* elementary step cyclo[C(CH2CH3)(SiI2)CHCHCHCH]* → C5H4Et* + SiI2* on CsCl-type RuSi(110) (Ru/Si termination): r2SCAN+rVV10//rev-vdW-DF2 (remark: not checked against measurements) reaction energy with each species adsorbed separately 0.31 eV
* gas-phase reaction WO2(OH)2⁻ → WO2(OH) + OH⁻: ωB97M-V//ωB97X-D3(BJ) (remark: not checked against measurements) energy change on dissociation at 0 K 4.50 eV
* adsorbed CNH2 on Ni/Si-terminated NiSi(111): rev-vdW-DF2 closest C(ads)–Si(surf) contact 1.86 Å, closest C(ads)–Ni(surf) contact 2.09 Å, closest N(ads)–Si(surf) contact 1.98 Å, d(C–N) in the adsorbate 1.50 Å, longest intra-adsorbate N-H bond length 1.04 Å
* amorphous Al2O3 with 7.2 OH per nm², full inhibitor layer of ethanethiol (bound by EtSH + OH* → C2H5S* + H2O), 1.11 nm² cell, 4.5 molecules per nm²: r2SCAN+rVV10 (remark: one patch of a glass that a learned potential made; the full layer is unfavourable at 200 °C and 100 Pa; the slab has a lower form) average S-Al bond length to the surface 2.33 Å, mean Bader charge summed over the atoms of a molecule's largest adsorbed fragment -0.77 e, change in the surface-normal dipole moment per cell compared with the uninhibited surface, positive if its positive end is on the vacuum side -0.18 e Å